PbBr₂, isolated sheet, +4.8% in-plane biaxial strain / MS2 / electron affinity: 4.31 eV
Mg₂PBr, isolated sheet / RPBE (remark: doubtful) / electron affinity: 3.34 eV
InBr, isolated sheet / HSE06@PBE / electron affinity: 2.46 eV
GaS, isolated sheet / HSE06@PBE / electron affinity: 3.57 eV